Computed values

crystal	system	functional	average QTAIM charge of the Cl atoms directly bonded to it before the impulse [e]	average QTAIM charge of the Cu atoms directly bonded to it before the impulse [e]
Cu(100), with half a layer of Cl in fourfold hollows (c(2×2))	recoil ejection of CuCl from the surface, outward-normal kick to the whole CuCl group incl. shared ligands, 8 Cu-Cu, 1 Cu-Cl and 3 Cl-Cu bonds to the surface, Cu 1.66 Å below the highest atom, 1.01 nm² cell, 0 K	r²SCAN	-0.53	0.15